DFT results

ωB97X-D3(BJ) gives gaseous AsCl2(SH)⁻ (doublet, anion of: dichloro(sulfanyl)arsine) a highest Hirshfeld spin population among the chlorine atoms of 0.05 and a Hirshfeld spin population on the sulfanyl ligand of 0.13.